DFT results

| Compound | Space group | Method | Result |
|---|---|---|---|
| Hf2MoSe3Te3 | P3m1 | HSE03 | calculated band gap 0.00 eV |
| FePtPd14 | Amm2 | DFT-r2SCAN | density of states within about 0.4 eV of the Fermi level 1.173 states/eV per atom; spin polarisation near the Fermi level -37.40 %; largest spin moment on one atom 3.622 μB |